Neutral antisite Ni on the Ge sublattice (NiGe) (6-fold site) in Y3Ni7Ge4 [C2/m] (supercell size: 28 atoms) was studied in DFT (LDA), where its density of states N(E) averaged over approximately EF ± 0.4 eV equals 0.726 states/eV per atom.